crystal & space group & method & magnetization M [μB/atom] \\
\hline
Mg6Ni16As7 & Fm-3m & r2SCAN & 0.0 \\